{"formula": "NbTi4S5Se5", "sg": "P3m1, trigonal", "xc": "rVV10", "density of states within about 0.4 eV of the Fermi level [states/eV per atom]": 0.428, "shear modulus (Hill average) [GPa]": 25.50, "Young's modulus (Hill average) [GPa]": 63.39, "elastic constant C11 [GPa]": 123.9, "elastic constant C12 [GPa]": 29.73, "elastic constant C13 [GPa]": 14.61}
{"formula": "Sn2Ta", "sg": "I4/mcm, tetragonal", "xc": "r2SCAN+SOC", "density of states within about 0.4 eV of the Fermi level [states/eV per atom]": 0.510}
{"formula": "Sc2PN", "sg": "P4/mmm, tetragonal", "xc": "DFT (PBEsol)", "density of states within about 0.4 eV of the Fermi level [states/eV per atom]": 0.098, "highest zone-centre vibration of the computed cell [cm⁻¹]": 468.5}
{"formula": "InCu4", "sg": "I4/m, tetragonal", "xc": "DFT (PBEsol)", "density of states within about 0.4 eV of the Fermi level [states/eV per atom]": 0.299, "highest zone-centre vibration of the computed cell [cm⁻¹]": 205.3}
{"formula": "Zr2VMo", "sg": "R-3m", "xc": "HSE06 hybrid DFT", "density of states within about 0.4 eV of the Fermi level [states/eV per atom]": 0.870, "largest spin moment on one atom [μB]": 2.681}
{"formula": "Cr3VMo2Nb2C4", "sg": "I4mm, tetragonal", "xc": "TPSS", "density of states within about 0.4 eV of the Fermi level [states/eV per atom]": 0.637}
{"formula": "In3AlZn2Ti6", "sg": "I4mm, tetragonal", "xc": "optB88-vdW", "density of states within about 0.4 eV of the Fermi level [states/eV per atom]": 0.940}
{"formula": "Pb3Zr4Y4Sb", "sg": "I4mm, tetragonal", "xc": "r2SCAN meta-GGA", "density of states within about 0.4 eV of the Fermi level [states/eV per atom]": 0.713, "highest zone-centre vibration of the computed cell [cm⁻¹]": 215.5}
{"formula": "GaRu2SrAs", "sg": "I4mm, tetragonal", "xc": "vdW-DF-cx", "density of states within about 0.4 eV of the Fermi level [states/eV per atom]": 0.562}
{"formula": "PtNb", "sg": "P4/mmm, tetragonal", "xc": "BLYP", "density of states within about 0.4 eV of the Fermi level [states/eV per atom]": 0.662}
{"formula": "GaInSbAs", "sg": "P4/nmm, tetragonal", "xc": "LDA (VWN)", "remark": "doubtful", "density of states within about 0.4 eV of the Fermi level [states/eV per atom]": 0.386}
{"formula": "NbTa2Si3C6", "sg": "P3m1, trigonal", "xc": "HSE06 hybrid DFT", "density of states within about 0.4 eV of the Fermi level [states/eV per atom]": 0.231}